Computed values

Compound, Symmetry, System, Functional, Substitutional energy [eV]
Y6CuSe3S2, C2/m, "phosphorus dopant on a sulfur site, 1/8 substitution", r2SCAN, 0.8
Ti3Sn, Pm-3m, "cerium dopant on a titanium site, 1/24 substitution", PBEsol, 0.5